Simulation summary

Li2O2Sr in P-3m1, No. 164 by DFT-r2SCAN -> shear modulus 54 GPa, Young's modulus 133 GPa
Ge3LiMn8 in Imm2, No. 44, double counting: fixed, kelvin: 600 by PBEsol+DMFT at 600 K with a fixed double counting, paramagnetic -> paramagnet's gap by DMFT 0.0 eV, paramagnet's largest lasting local moment along one axis by DMFT 3.2 μB, largest instantaneous local moment along one axis by DMFT 3.47 μB
NaV2Br6 in Fdd2, transition: Curie by PBE+U linear response, mean field -> mean-field Curie temperature by linear response 86 K
LiFeF3 in Cmc21 by DFT-r2SCAN -> volume 11.0 Å³/atom
CaMnO6Tc2 in Pmc21, No. 26 by r2SCAN+U -> formation energy -2.18 eV/atom
Mo(OH)3·H2O in P1 by r2SCAN+U+rVV10 -> volume 8.0 Å³/atom
Cu2O3Sr in Cmmm, No. 65 by r2SCAN linear response -> magnon bandwidth by linear response 427 meV, Curie-Weiss temperature by linear response -305 K, magnon speed by linear response 224.5 km/s
Mg(SO3F)2·2H2O in P-1 by HSE06+D3 -> net magnetic moment 0.00 μB/atom
Cl4Cu2Zn in I-42m, No. 121 by DFT-r2SCAN -> density 3.67 g/cm³, energy above competing phases 27 meV/atom, cohesive energy 2.98 eV/atom
B6Mn2Th in Immm, No. 71 by DFT-r2SCAN -> theoretical band gap 0.00 eV
orthorhombic Ca2Sn by DFT-PBE -> formation energy -0.66 eV/atom
Hf2HgO6Sr in Imm2, No. 44 by r2SCAN+rVV10 -> net magnetic moment 0.00 μB/atom
IrLaPtSi2 in P4/nmm, No. 129 by DFT-r2SCAN -> bulk modulus 166 GPa
F6HoKRb2 in P21/c, No. 14 by r2SCAN+rVV10 (remark: 4f moments left out) -> net magnetic moment 0.00 μB/atom
H4Na2Zn in I-4, No. 82 by DFT-HSE06 -> theoretical band gap 4.91 eV
Ir7V9 in I4/mmm, No. 139 by DFT-PBE -> net magnetic moment 0.00 μB/atom